Ni2Fe2PdCr (Imm2, No. 44) by HSE06 (remark: not the ground state) → heat of formation -0.1 eV/atom
SrP (C2/m) by HSE06 → heat of formation -0.9 eV/atom
Sn2Si2CGe3 (Cm, No. 8) by PET-OMAD-S (machine-learned potential) → heat of formation 0.2 eV/atom
MgCaSrN6C6O6 (R3, No. 146) by optB88-vdW → heat of formation -1.4 eV/atom
SnCd4Te5 (R3m, No. 160) by PBEsol+D3(BJ) → heat of formation -0.2 eV/atom
TiZr3N4O2 (Cm, No. 8) by r2SCAN+rVV10 → heat of formation -2.3 eV/atom
SnNiScLi (F-43m, No. 216) by WC → heat of formation -0.6 eV/atom
Mg2AsPSe6 (R3, No. 146) by MACE-MPA-0+D3(BJ) (machine-learned potential) → heat of formation -0.6 eV/atom
TaPt (P4/mmm) by BEEF-vdW → heat of formation -0.6 eV/atom
Ga5In3N8 (P3m1, No. 156) by r2SCAN → heat of formation -0.4 eV/atom
ZnW2O4 (Fd-3m, No. 227) by MS-B86bl → heat of formation -1.0 eV/atom
In4SbBi3 (P-43m) by r2SCAN → heat of formation -0.1 eV/atom
Sn2SbAs5 (Fmm2, No. 42) by PBEsol → heat of formation 0.0 eV/atom
Mo6Ta2Zr (P-31m, No. 162) by r2SCAN → heat of formation -0.1 eV/atom
half-Heusler BiCoZr by vdW-DF2 → heat of formation -0.3 eV/atom
Cu2WV (Cmmm, No. 65) by optB86b-vdW → heat of formation 0.2 eV/atom
ZnPtIrMg (F-43m, No. 216) by r2SCAN → heat of formation -0.5 eV/atom
LaHO2 (P21/m) by SevenNet-0 (machine-learned potential) → heat of formation -2.7 eV/atom
dititanium carbide (P-31m, No. 162) by PBEsol → heat of formation -0.6 eV/atom
Na2KAs (R3m, No. 160) by PBEsol → heat of formation -0.3 eV/atom
GaScAl2N4 (Cm) by MS2 (remark: doubtful: it includes the strain energy of another functional's geometry) → heat of formation -1.1 eV/atom
SnAgPdBaGe (Imm2, No. 44) by MS-PBEl → heat of formation -0.5 eV/atom
Cu4AuLi5 (Cmmm, No. 65) by MS-B86bl → heat of formation -0.1 eV/atom
W2C (I4/mcm) by PBEsol → heat of formation 0.3 eV/atom [experimental value: W2C (hexagonal): formation enthalpy = -26.4 kJ/mol (298 K)]
InAgCa (I4/mmm, No. 139) by rMS-RPBEl → heat of formation -0.4 eV/atom
Hg4Br3Cl3I2 (Fmm2) by r2SCAN+D4 (remark: doubtful: it includes the strain energy of another functional's geometry) → heat of formation -0.7 eV/atom
Ni2W (Immm, No. 71) by LDA (remark: doubtful: it includes the strain energy of another functional's geometry) → heat of formation -0.1 eV/atom
Ba2ZrPdO6 (Fm-3m) by rSCAN → heat of formation -2.7 eV/atom
NiTiSi (C2/m, No. 12) by HSE06 → heat of formation -0.7 eV/atom
TaHfVC3 (P-3m1, No. 164) by r2SCAN → heat of formation -0.8 eV/atom
MoSTe (C2/m, No. 12) by HSE06 (remark: doubtful: it includes the strain energy of another functional's geometry) → heat of formation -0.4 eV/atom
Hg4CdS3Te2 (R3m, No. 160) by N12 → heat of formation -0.1 eV/atom